Simulation summary

amorphous InGaZnO4 (cooled at 270 K/ps), O atom (bonded to 2 In and 2 Zn at 1.93 to 2.22 Å), defect-free, quenched sample 4 by LAK on r2SCAN geometries (remark: such values missed their lab check; a learned potential made the glass) => NQCC C_Q for ¹⁷O 1.74 MHz